Simulation summary

| Compound | lab value | Functional | Remark | Result |
|---|---|---|---|---|
| P-3m1 Ag2F(10-10) on I-42d CuInS2(101) | - | r2SCAN+rVV10 with HSE06 band edges | this method failed a lab check: a barrier's change between two metals on one substrate | Schottky barrier height for electrons 0.564 eV; Schottky barrier height for holes 0.624 eV |
| amorphous Nb0.8Sc0.2O2.3 on 4H-SiC | - | r2SCAN with hybrid band edges | a learned potential made the glass | ΔE_v (semiconductor relative to the insulator) 2.32 eV |
| Fm-3m Pt(100) on I4/mmm Gd2BiO2(001), fit 3 | - | r2SCAN+rVV10 | - | work of separation W_sep 4.08 J m-2; shortest interatomic distance across the interface 2.77 angstrom; work function difference (film minus the substrate) 1.82 eV |
| Au3Mo gate on a-Al2O3 | - | r2SCAN with HSE06 band edges | a learned potential made the glass; doubtful | Schottky barrier height for holes 3.64 eV |
| fluorite-type PtIn2 (110) on an orthorhombic PtSi (101) substrate | - | r2SCAN+rVV10 | - | work of separation W_sep 2.28 J m-2; shortest interatomic distance across the interface 2.46 angstrom; work function difference (film minus the substrate) -0.698 eV |
| P42/mnm IrO2(100) on F-43m SiC(110) | IrO2 on SiC (4H): Schottky barrier for electrons 1.64 eV (298 K, as-deposited contact, zero-bias apparent barrier, I-V) | r2SCAN+rVV10 with HSE06 band edges | this method failed a lab check: a barrier's change between two metals on one substrate | Schottky barrier height for electrons 1.28 eV; Schottky barrier height for holes 0.940 eV |
| rhombohedral GeSb2Te4 (0001) on an orthorhombic Ta3N5 (001) substrate | - | r2SCAN+rVV10 | - | work of separation W_sep 0.598 J m-2; shortest interatomic distance across the interface 2.95 angstrom; interface dipole -0.349 eV |
| monoclinic HfS3 (001) on a cubic MgS (100) substrate | - | r2SCAN+rVV10 | - | work of separation W_sep 0.305 J m-2; shortest interatomic distance across the interface 3.26 angstrom; interface dipole -0.236 eV |